HSE06 gives CuNiSeS (R3m) a calculated band gap of 0.00 eV.
HSE06 predicts that CuNi2Br6 (P-1) has a calculated band gap of 1.93 eV.
HSE06 gives Ca2TaVO6 (P21/c) a calculated band gap of 2.59 eV.
HSE06 gives RaRe2O6 (Cmmm) a calculated band gap of 0.00 eV.